Calculated properties

crystal	case	theory	remark	result
pristine W(110)	reaction Hf(NMe2)4 → C8H23HfN4* + H* (by C-H scission; Hf(NMe2)4 = tetrakis(dimethylamido)hafnium) at a full inhibitor layer of butylphosphonic acid (bound by BuPO3H2 → PC4H10O3* + ½ H2; 5.4 per nm²), less one molecule per cell,, 1.48 nm² surface unit cell	r²SCAN+rVV10	not checked against measurements; from a constrained structure, not a true saddle; the reference layer relaxed to a lower form	transition-state energy (relative to the separated reactants) 3.34 eV; activation barrier (from the adsorbed state) 4.07 eV; shift of the transition-state energy by the inhibitor (inhibited less uninhibited surface, each at its best site) 6.96 eV
bare Cu(100)	reaction HfCl4 → HfCl3* + Cl* at a full inhibitor layer of aniline (bound by aniline → C6H6N* + ½ H2; 3.9 per nm²), 1.01 nm² cell	rev-vdW-DF2//r²SCAN+rVV10	not checked against measurements; the inhibitors move aside, over an unknown barrier; the top may be a constrained point on the way into the layer	transition-state energy (relative to the separated reactants) 0.30 eV; activation barrier (from the adsorbed state) 0.83 eV; shift of the transition-state energy by the inhibitor (inhibited less uninhibited surface, each at its best site) 1.11 eV
a-SiO2 (4.1 OH/nm²)	reaction O-H* + MoCl5 → O-MoCl4* + HCl at a full inhibitor layer of butanoic acid (bound by nPrCOOH + OH* → C4H7O2* + H2O; 3.4 per nm²), 1.45 nm² surface unit cell	rev-vdW-DF2//r²SCAN+rVV10	not checked against measurements; an unconfirmed saddle; one patch of a glass that a learned potential made; the slab has a lower form	transition-state energy (relative to the separated reactants) 1.71 eV; activation barrier (from the adsorbed state) 2.81 eV; shift of the transition-state energy by the inhibitor (inhibited less uninhibited surface, each at its best site) 2.01 eV
amorphous Al2O3 with 7.2 OH per nm²	reaction [C4H10Si]H* + MoCl5 → [C4H10Si]MoCl4* + HCl at a full inhibitor layer of butylsilane (bound by SiH3(nBu) + H* → SiC4H11* + H2; 2.7 per nm²), less one molecule per cell,, 1.11 nm² cell	rev-vdW-DF2//r²SCAN+rVV10	not checked against measurements; one patch of a glass that a learned potential made; the slab has a lower form	transition-state energy (relative to the separated reactants) 0.00 eV; activation barrier (from the adsorbed state) 1.14 eV; reaction energy (from the separated reactants to the adsorbed products) -0.34 eV; reaction energy (from the separated reactants to the separated products) -0.06 eV
hydrogenated amorphous silicon carbonitride (a-SiCN:H, 39 at.% H, Si36N22C28H54 cell)	reaction Si-CH3 + CH3OH → Si-OCH3 + CH4 of one molecule with one Si-CH3 bond, single site chosen for a low-energy transition state: bond length 1.86 Å, Si under attack with 2 N and 2 C neighbors, departing C with 3 H and 1 Si neighbors and angles to the bond of 110°, 111° and 112°	r²SCAN+rVV10	barely checked against measurements; the glass is a bond-switching model; probably about 0.2 eV too low, to judge by coupled cluster on molecules	transition-state energy (relative to the free gas and the empty glass) 1.21 eV; activation barrier (from the molecule's lowest state beside the bond) 1.70 eV
a-HfO2 (6.7 OH/nm²)	reaction [C6H6N]* + HfCp2Me2 → Me* + [C6H6N]Hf(C5H5)2Me (HfCp2Me2 = bis(cyclopentadienyl)dimethylhafnium) at a full inhibitor layer of aniline (bound by aniline + OH* → C6H6N* + H2O; 4.2 per nm²), 1.19 nm² surface unit cell	HSE06-D3(BJ)//r²SCAN+rVV10	not checked against measurements; one patch of a glass that a learned potential made	transition-state energy (relative to the separated reactants) 1.73 eV; activation barrier (from the adsorbed state) 2.45 eV; reaction energy (from the separated reactants to the adsorbed products) -0.60 eV; reaction energy (from the separated reactants to the separated products) 0.47 eV
β-Si3N4(0001) with 6.0 OH and 6.0 NH per nm², carrying the product of Ru(dmbd)(CO)3 → Ru(dmbd)(CO)2* + CO	reaction Ru(dmbd)(CO)2* + H2 → Ru(dmbd)(CO)(H2)* + CO, 1.50 nm² surface unit cell	HSE06-D3(BJ)//r²SCAN+rVV10	not checked against measurements; the reference surface relaxed to a lower form; the slab has a lower form	transition-state energy (relative to the separated reactants) 1.51 eV; largest barrier from a minimum on the path itself 1.78 eV; reaction energy (from the separated reactants to the adsorbed products) 1.20 eV; reaction energy (from the separated reactants to the separated products) 1.27 eV; desorption energy of the gaseous product 0.07 eV
clean TiN(100)	reaction Ru(tmm)(CO)3 → Ru(tmm)(CO)2* + CO* (Ru(tmm)(CO)3 = tricarbonyl(trimethylenemethane)ruthenium) at a full inhibitor layer of ethanol (bound by EtOH → C2H5O* + ½ H2; 6.7 per nm²), less one molecule per cell,, 1.78 nm² surface unit cell	r²SCAN+rVV10	not checked against measurements	transition-state energy (relative to the separated reactants) 0.97 eV; activation barrier (from the adsorbed state) 1.57 eV; shift of the transition-state energy by the inhibitor (inhibited less uninhibited surface, each at its best site) 1.74 eV; reaction energy (from the separated reactants to the adsorbed products) 0.80 eV